{"compound": "AgCu₂Al₂", "space_group": "P3m1, No. 156", "method": "GGA-PBEsol", "average volume per atom [Å3/atom]": 14.8}
{"compound": "BeZn3Te4", "space_group": "P-4m2", "method": "HSE", "calculated minimum vertical band gap [eV]": 2.638}